{"compound": "amorphous InGaZnO4", "system": "In atom (bonded to 5 O; to 6 O without the defect; 3.43 Å from the defect) at interstitial H (charge -1; as H on metal; nearest metals In at 1.7 Å, Ga at 1.9 Å, Ga at 2.9 Å, In at 3.4 Å and In at 3.5 Å)", "method": "DFT (r2SCAN)", "remark": "not checked against measurements; a learned potential made the glass; usually not the lowest form at this charge; without the cell's charged background, about 0.2 eV higher per unit of positive charge; with the core hole its sign may differ", "initial-state indium 1s core-electron binding energy minus its mean value in the film without defects [eV]": 0.12, "initial-state In 1s core-level shift (CLS) from the same atom's binding energy in the pristine structure [eV]": -0.17}
{"compound": "non-crystalline In–Ga–Zn oxide with [In]:[Ga]:[Zn] = 10:1:1", "system": "In atom (with a share of the trapped electrons; neighbours O at 2.07, 2.08 and 2.20 Å; nearest metal Zn at 3.06 Å; 2.7 Å from the defect) at interstitial H (charge -1; as a hydroxyl; nearest metals In at 2.6 Å, In at 2.6 Å, In at 2.6 Å, In at 2.7 Å and In at 3.4 Å)", "method": "DFT (r2SCAN)", "remark": "not checked against measurements; a learned potential made the glass; it may ionize in a larger cell; metals trap two of the electrons, and in HSE06 such forms are almost never as stable as charge +1; without the cell's charged background, about 0.2 eV higher per unit of positive charge; with the core hole its sign may differ", "initial-state indium 1s core-electron binding energy minus its mean value in the film without defects [eV]": 0.49, "initial-state In 1s core-level shift (CLS) from the same atom's binding energy in the pristine structure [eV]": 0.10}